With PET-OMat-S (machine-learned potential), we obtain for BiVSe4 [Cm, monoclinic] a formation energy of -0.3 eV/atom. With optB86b-vdW, we obtain for RbScRu2O6 [I-42m, tetragonal] (remark: doubtful: it includes the strain energy of another functional's geometry) a formation energy of -1.7 eV/atom. With PET-OMat-S (machine-learned potential), we obtain for CoNiRu [Imm2] a formation energy of 0.1 eV/atom. Calculations on ordered WS1.5Se0.5 [P2_1/m, monoclinic] with r2SCAN+rVV10 (remark: doubtful: it includes the strain energy of another functional's geometry) yield a formation energy of -0.9 eV/atom. With WC, we obtain for InGaB2N4 [P-42m, tetragonal] a formation energy of -0.3 eV/atom. Calculations on In3Al2As5 [Cm] with LDA (remark: doubtful: it includes the strain energy of another functional's geometry) yield a formation energy of -0.3 eV/atom. Calculations on Cs4SnPCl3 [P-6m2] with PET-MAD-S 1.6 (machine-learned potential) yield a formation energy of -1.4 eV/atom. Calculations on InCuO [Cmme, orthorhombic] with PBE (remark: doubtful: it includes the strain energy of another functional's geometry) yield a formation energy of -0.4 eV/atom. With MACE-MPA-0 (machine-learned potential), we obtain for Zn2GaSc3O8 [R-3m, rhombohedral] a formation energy of -2.8 eV/atom. Calculations on Co2NiSi6 [C2/c, monoclinic] with r2SCAN (remark: doubtful: it includes the strain energy of another functional's geometry) yield a formation energy of -0.4 eV/atom. Calculations on NaBiS2 [R-3m] with MACE-MPA-0 (machine-learned potential) yield a formation energy of -0.8 eV/atom. Calculations on Li2VNbO6 [R-3, rhombohedral] with PBE yield a formation energy of -2.4 eV/atom. Calculations on BiNbO4 [Pnna] with r2SCAN yield a formation energy of -2.3 eV/atom. Calculations on AlBNSb [P-6m2, hexagonal] with rVV10 (remark: doubtful: it relaxed to a cell whose proportions differ from the given one's by over 8%) yield a formation energy of 0.3 eV/atom. With r2SCAN+D3(BJ)-ATM, we obtain for In5AlP4As2 [Cm, monoclinic] a formation energy of -0.4 eV/atom. With WC, we obtain for HfGeO4 [Cmmm, orthorhombic] a formation energy of -2.6 eV/atom. Calculations on Hf5CrRu10B4 [P4/m] with PBE yield a formation energy of -0.6 eV/atom. With SevenNet-0 (machine-learned potential), we obtain for Mo2Nb3C2N3 [Amm2, orthorhombic] a formation energy of -0.5 eV/atom. Calculations on TiMoAl4 [P2/c, monoclinic] with r2SCAN+rVV10 (remark: doubtful: it includes the strain energy of another functional's geometry) yield a formation energy of -0.3 eV/atom. With PBEsol, we obtain for Pb2SbAuTe5 [P3m1, trigonal] a formation energy of -0.2 eV/atom. With LAK, we obtain for Ge5Si3 [R3m] (remark: doubtful: it includes the strain energy of another functional's geometry) a formation energy of 0.0 eV/atom. With PBEsol, we obtain for InAlBN3 [P3m1, trigonal] a formation energy of -0.4 eV/atom. With PBEsol, we obtain for LaFe2BiO6 [R32, rhombohedral] a formation energy of -1.9 eV/atom. Calculations on Ge9C [Cm] with PET-OMAD-S (machine-learned potential) yield a formation energy of 0.2 eV/atom. Calculations on MnNiSb6 [C2/m, monoclinic] with LDA (remark: doubtful: it includes the strain energy of another functional's geometry) yield a formation energy of 0.0 eV/atom. Calculations on ZnAg2Ge [Fm-3m, cubic] with PBE yield a formation energy of 0.1 eV/atom. Calculations on Pb2SnSSe2 [Immm, orthorhombic] with PET-OMat-S (machine-learned potential) yield a formation energy of -0.5 eV/atom. Calculations on Mg2GaAl3O8 [Cm, monoclinic] with PBEsol yield a formation energy of -2.7 eV/atom. Calculations on Ge2Sb2Se5 [Cm, monoclinic] with PBEsol yield a formation energy of -0.2 eV/atom. Calculations on Bi4Se3 [R-3m, rhombohedral] with PBE yield a formation energy of -0.3 eV/atom. Calculations on Ir2Au2Ga3Si3 [Pm, monoclinic] with r2SCAN (remark: doubtful: it includes the strain energy of another functional's geometry) yield a formation energy of -0.2 eV/atom. With PET-OMat-S (machine-learned potential), we obtain for In2NTe [R-3m, rhombohedral] a formation energy of 0.3 eV/atom.